Computed values

Tl on In's site at the coherent twin boundary on (111) in InP [F-43m] (a rotation twin, charge 0) was studied in r2SCAN (VASP) (remark: not checked against measurements; no larger than its uncertainty), where its change in the fault energy per 1% of sites (of the In sites, estimated for a dilute random solution) equals 0.1 mJ/m².

Within r2SCAN-D4//ωB97X-D3(BJ), the gas-phase DI channel e⁻ + Si(O)HBr → 2e⁻ + SiOBr⁺ + H (remark: not checked against measurements) is found to have a thermochemical threshold at 0 K of 12.47 eV.

The reaction O-H* + Hf(NMe2)4 → O-Hf(NMe2)3* + HNMe2 (Hf(NMe2)4 = tetrakis(dimethylamido)hafnium) at a full inhibitor layer of trimethoxy(propyl)silane (bound by Si(nPr)(OMe)3 + H* → SiC5H13O2* + CH4O; 2.0 per nm²) on amorphous TiO2 with 4.1×10¹⁴ OH/cm² (in-plane cell area 1.46 nm², pressure of the gas 10 Pa) was studied in transition-state theory on HSE06-D3(BJ)//r2SCAN+rVV10 (remark: not checked against measurements; from a constrained structure, not a true saddle; one patch of a glass that a learned potential made; other bonds change too; the top may be a constrained point on the way into the layer; with estimated vibrations), where its common logarithm of the net per-site reaction rate in s⁻¹ at 150 °C, competition from other reactions ignored equals -4.8, its common logarithm of the net per-site reaction rate in s⁻¹ at 250 °C, competition from other reactions ignored equals -5.1 and its common logarithm of the net per-site reaction rate in s⁻¹ at 350 °C, competition from other reactions ignored equals -5.2.

gaseous IrH(acac)Cl(CO) (acac: acetylacetonate) was studied in ωB97X-D3(BJ), where its total dipole moment equals 6.47 D.

the reaction SiI2CH3* → CH3* + SiI2* on Si-terminated NbSi2(10-12) was studied in harmonic transition-state theory on r2SCAN+rVV10//rev-vdW-DF2 (remark: the same calculation in rev-vdW-DF2 missed its lab check on barriers), where its log10 of the forward rate constant in s⁻¹ at 200 °C equals 0.4, its log10 of the forward rate constant in s⁻¹ at 300 °C equals 2.5 and its log10 of the forward rate constant in s⁻¹ at 400 °C equals 4.0.

Within r2SCAN+rVV10 on r2SCAN geometries, interstitial Ga in amorphous SiBCN containing 8% H (Fermi level in the centre of the gap) (remark: not checked against measurements; the glass is a bond-switching model; the guest binds to a flaw of the glass in some cells) is found to have a lowest-energy charge state of 1 e.

Within r2SCAN+rVV10, tBuOH adsorbed on bare Rh(111) (undissociated, 1.01 molecules/nm²) is found to have an adsorption-induced deformation energy of the surface of 0.04 eV, an adsorbate preparation energy of 0.05 eV, an interaction energy between the deformed adsorbate and the deformed surface of -1.14 eV and an adsorption energy contribution from nonlocal vdW correlation of -0.46 eV.

Si–N bond cleavage in SiF3-N(SiH3)2 (a silicon nitride cluster model) by OH⁻ with N(CH3)4⁺ in aqueous solution (extra explicit H2O: 3, etchant: 1 mol/L, preassociated, mechanism: associative) was studied in ωB97M-V/SMD//B3LYP-D4 (remark: this method missed its lab check; ωB97M-V's Si-N barriers are far below those from measured etch rates), where its overall free-energy barrier ΔG‡ (25 °C, largest climb from the reactants or any earlier minimum) equals 86.2 kJ mol⁻¹ and its decadic logarithm of the Eyring–Polanyi rate per bond in s⁻¹ at 25 °C with the pre-formed etchant complex at 1 mol dm⁻³ equals -2.3.